DFT results

formula & symmetry & system & theory & result \\
\hline
orthorhombic BaCa2Ru2O7(100) surface & Cmc2_1, orthorhombic & - & r2SCAN+rVV10 & surface energy σ 1.1 J m⁻² \\
tetragonal Co6GeSi & I4_1/amd, tetragonal & - & DFT-r2SCAN & largest atom-resolved magnetic moment 1.85 μB; magnetic polarization J 1.17 T; magnitude of the spin polarisation of the Fermi-level density of states 44 %; E(lowest non-FM order) − E(FM) 124 meV per magnetic atom \\
orthorhombic LaCdTiNbO7(031) surface & Imma, orthorhombic & - & DFT-PBEsol & surface energy σ 1.0 J m⁻² \\
CoO2 & P42/mnm & - & DFT-r2SCAN & largest atom-resolved magnetic moment 0.55 μB; magnetic polarization J 0.46 T; magnitude of the spin polarisation of the Fermi-level density of states 98 %; E(lowest non-FM order) − E(FM) 66 meV per magnetic atom \\
In9S8 & R3m & - & r2SCAN+rVV10 & crystal density 4.30 g/cc; energy above the lowest-energy combination of other phases 97 meV/atom; E_coh per atom 3.40 eV/atom; N(EF) 0.25 per eV per atom \\
hexagonal BaPtBi(0001) surface & P-6m2, hexagonal & - & DFT-r2SCAN & surface energy σ 0.7 J m⁻² \\
chalcopyrite ZnSiAs2(110) surface & - & - & the study of adsorption in HSE06 (starting from r2SCAN's structures) & ΔE_ads(CO) at the HSE06 level -0.36 eV \\
tetragonal Rh2ZnTe(001) surface & P4/nmm, tetragonal & slab: large & learned potential, on a structure that it relaxed and DFT didn't & MLIP adsorption energy of H (MLIP-relaxed structure, no DFT relaxation) -0.25 eV; MLIP adsorption energy of OOH at the MLIP-relaxed geometry, without DFT relaxation 4.99 eV; E_ads(H) − E_ads(OOH) (ML potential energies and geometry, not DFT-relaxed) -5.23 eV \\
orthorhombic La13Ga12 & Immm, orthorhombic & NM calculation & r2SCAN+rVV10 & crystal density 5.83 g/cc; E_coh per atom 4.20 eV/atom; N(EF) 0.763 per eV per atom \\
trigonal In2Cr2Ti4N5 & P-3m1, trigonal & V(In)^{×} center & DFT-r2SCAN & change in total cell magnetization due to one vacancy 0.31 μB \\
hexagonal Ti5Si3O(11-22) surface & P6_3/mcm, hexagonal & - & DFT-r2SCAN & work function φ 3.9 eV \\
rhombohedral Ra2Ni9B6 & R-3c, rhombohedral & - & DFT-r2SCAN & shear elastic modulus 59 GPa; Young's modulus E 157 GPa \\